Simulation summary

We ran r2SCAN+SOC on a Hg substitutional on Ga (5-fold site) in tetragonal La-Zn-Ga-Al compound La$_2$ZnGa$_3$Al$_4$ [P$\bar{4}$m2] (1 in 12) and found that its density of states within about 0.4 eV of the Fermi level is 0.358 states/eV per atom.
We ran hybrid DFT (HSE06) on orthorhombic potassium gold silver oxide (K$_2$AuAgO$_4$) [Amm2] and found that its lattice constant a is 5.921 Å, its lattice constant b is 4.370 Å, its lattice constant c is 12.06 Å, its density is 4.758 g/cm³, its mean distance to the nearest neighbour is 2.158 Å and its shortest distance between two atoms is 1.978 Å.
When a (11$\bar{2}$0) slab of trigonal hafnium titanium nitride (HfTiN) [P3m1] (12.4 Å film) is calculated with hybrid DFT (HSE06) (remark: doubtful: it includes the strain energy of another functional's geometry), the surface energy is 2.31 J/m2.
We ran DFT (PBEsol) on trigonal Ti$_5$NbC$_3$N$_3$ [P3m1] and found that its density of states within about 0.4 eV of the Fermi level is 0.336 states/eV per atom.
We ran MACE-MPA-0 (machine-learned potential) on Zn substituting for Al (site 2 of 2) in ScAl2GaO6 [R3] (1 in 8) and found that its substitution energy is 4.81 eV.
We ran hybrid DFT (HSE06) on a neutral missing S atom (site 3 of 5) in monoclinic MgZn$_5$S$_5$Se [Pm] (24-atom cell) and found that its theoretical widest gap near the Fermi level is 2.248 eV and its theoretical gap between filled and empty levels is 2.248 eV.
When a (010) slab of orthorhombic Ba-Pd-Al compound BaPd$_2$Al$_5$ [Immm] (14.6 Å film) is calculated with PET-MAD-S 1.6 (machine-learned potential), the surface energy is 1.22 J/m2.
When a Cd substitutional on In in monoclinic sodium indium rhodium oxide (Na$_2$InRhO$_4$) [P2/m] (1 in 4) is calculated with DFT (PBEsol) (remark: doubtful: the moment doesn't fit the electron count, so bands are partly filled on this k-mesh), the net spin moment of the cell is 0.838 μB and the largest spin moment on one atom is 0.130 μB.
We ran hybrid DFT (HSE06) on a (10-10) film of Mn3Ga (about 9 Å thick) (remark: not the ground state; doubtful: the result may owe much to the strain of another method's geometry) and found that its density of states within about 0.2 eV of the Fermi level is 0.392 states/eV per atom and its spin polarisation near the Fermi level is -30.37 %.
When a (110) slab of triclinic Ti-Ni compound Ti$_{13}$Ni$_2$ [P$\bar{1}$] (8.3 Å film) is calculated with DFT (PBEsol), the theoretical band gap is 0.00 eV.
When the (100) surface of BaSF [C2/m] (11.7 Å film) is calculated with DFT (r2SCAN), the ionization energy is 3.37 eV.
We ran vdW-DF3-opt1 on a film, in (110) orientation, of Ta-Nb-Mn compound Ta$_3$NbMn$_2$ (about 9 Å thick ({110} on the underlying cubic axes), with Re for the outermost Mn) and found that its work function is 4.86 eV.
We ran HLE16 on tetragonal tin cadmium mercury selenide (SnCd$_2$HgSe$_4$) [I$\bar{4}$] and found that its theoretical band gap is 1.25 eV.
When monoclinic MgGa$_2$Se$_2$Te$_2$ [C2] is calculated with DFT (r2SCAN), the volume is 29.1 Å³/atom.
We ran DFT (r2SCAN) on a (010) slab of monoclinic calcium zinc arsenide (CaZnAs) [C2/m] (4.2 Å film) and found that its electron affinity is 2.71 eV.
We ran DFT (r2SCAN) on a (001) slab of orthorhombic Mo-Pt compound MoPt$_2$ [Immm] (12.4 Å film) and found that its mean distance to the nearest neighbour is 2.716 Å, its distance between the film's outermost nuclei is 10.91 Å and its shortest distance between two atoms is 2.694 Å.